## AcN (actinium nitride) (P63mc, hexagonal), donors: 5, acceptors: 5, bias: 0.97
Kwant, on bands from HSE06 with spin-orbit coupling results
remark: for an indirect gap, without phonons
tunnelling current at a reverse bias of 0.97 V: -2.76 log₁₀ of A/cm²